DFT results

## zinc-blende GaP in F-43m, Si substituting for P, 1 in 16
PBEsol results
theoretical largest E_g near the Fermi energy: 1.328 eV
theoretical occupied-unoccupied gap: 0.000 eV
measured: undoped GaP (zincblende, F-43m): band gap = 2.3 eV (300 K)

## (100)-oriented Ni₄WTi surface in C2/m, no. 12, 11.7 Å film
PBE results
avg. NN distance r_NN: 2.541 Å
slab thickness between the outermost nuclei: 10.38 Å
shortest interatomic distance: 2.534 Å

## MgAl₂S₄ (magnesium thioaluminate) in R-3m, no. 166, 2D sheet, 2 layers
PBE+D3(BJ) results
ionization energy: 5.32 eV

## HfZrO4 in Pmmn, (100) surface, 8.9 Å film
r2SCAN+D3(BJ) results
EA: 1.77 eV

## AlGaN₂ in P3m1, no. 156, Ge_Ga center (site 2 of 3), 11.1% Ge
PBEsol results
theoretical largest E_g near the Fermi energy: 2.465 eV
theoretical occupied-unoccupied gap: 0.000 eV

## PbCdSe₂ in P4/mmm, no. 123
PBEsol results
remark: doubtful: it includes the strain energy of another functional's geometry
ΔH_mix relative to PbSe (Fm-3m) and CdSe (Fm-3m): 51.44 meV atom⁻¹

## Sn₃HfO₈ in P2/m, no. 10, Ga_Sn center (site 2 of 2), 1 in 6
r²SCAN results
theoretical largest E_g near the Fermi energy: 2.180 eV
theoretical occupied-unoccupied gap: 0.000 eV

## (010)-oriented Ni₂GeSi surface in Pmn2₁, no. 31, 16.0 Å film
PBEsol results
remark: doubtful: it includes the strain energy of another functional's geometry
specific surface energy: 1.99 J/m^2

## HgCdSe₂ in P1, no. 1
PBEsol results
theoretical occupied-unoccupied gap: 0.000 eV

## Ni₆GeSi in P4/mmm, no. 123, Al_Ni center (next to 8 Ni and 4 Si), 4.17% Al
PBE results
DOS within ~0.4 eV of E_F: 0.511 states/eV per atom

## (10-10)-oriented Co₂FeSi₆ surface in P-3m1, no. 164, 6.5 Å film
PET-OMat-S (machine-learned potential) results
specific surface energy: 1.68 J/m^2

## HfTiO4 in P21/m, (010) surface, 7.3 Å film
HSE06 results
EA: 3.40 eV

## AlNaKCsH₆ in F-43m, no. 216
r²SCAN results
effective mass of electrons: 0.40 m_0

## SnSiGe2 in P3m1, Sb substituting for Sn, 25% Sb
AM05 results
remark: doubtful
DOS within ~0.4 eV of E_F: 0.237 states/eV per atom

## GeSiO4 in C2221
LDA results
enthalpy of formation: -2.38 eV/atom

## W₃NbS₈ in Pmm2, no. 25, neutral V_W center (site 2 of 3), 24-atom cell
r2SCAN+D3(BJ) results
DOS within ~0.4 eV of E_F: 0.510 states/eV per atom